Computed values

[PBE] Li8Se3S [Pm-3m]: theoretical density = 2.584 g/cm³, nearest-neighbor distance averaged over all atoms = 2.537 Å, unit-cell edge length a = 5.930 Å, average distance between S and its 8 nearest neighbours = 2.521 Å, average distance between Se and its 8 nearest neighbours = 2.584 Å
[MACE-MPA-0 (machine-learned potential)] TiVGe2Si2 [F222], (110) surface, 8.4 Å film: surface energy σ = 1.90 J/m2
[PBE+D3(BJ)] WMoS2Se2 [#164], Ta substitutional on W, 1 in 6: unit-cell edge length a = 3.229 Å, c-axis lattice parameter = 24.61 Å, ⟨dNN⟩ (dopant site, 6-fold coordination) = 2.499 Å, ΔV/V (per-atom volumes) = 0.030 %
[PET-OMat-S+D3(BJ) (machine-learned potential)] Hg2Mg3Zn3S4Se4 [#1]: incompressibility = 58 GPa
[PBEsol] L10 NiCu, (110) facet, 5.2 Å film: nearest-neighbor distance averaged over all atoms = 2.440 Å, separation of the film's two opposite outermost atomic planes = 3.496 Å, closest atom–atom distance = 2.420 Å
[PBE] NbMn2Al [Fm-3m], neutral Nb vacancy, 32-atom cell, from the pure elements: E_f = 2.88 eV
[r2SCAN] Hg2ZnTeS2 [#8], neutral Hg antisite on the Te site, 30-atom cell: mean outward relaxation of the nearest neighbours around the defect = 0.099 Å, displacement d_max of the most displaced host atom = 0.274 Å
[revPBE] HfZrNbGeO8 [#6] (remark: doubtful: it includes the strain energy of another functional's geometry): enthalpy of formation = -2.46 eV/atom
[PBEsol] MnP-type PtGe [Pnma], (001) surface, 12.2 Å film: density of states N(E) averaged over approximately EF ± 0.2 eV = 0.354 states/eV per atom
[PBEsol] TiV2W3N6 [#44]: density of states N(E) averaged over approximately EF ± 0.4 eV = 0.367 states/eV per atom
[LDA] ScGaF6 [#148]: enthalpy of formation = -3.49 eV/atom
[LDA] Fe2Ni [#164], (10-10) facet, 16.8 Å film: vacuum work function = 4.67 eV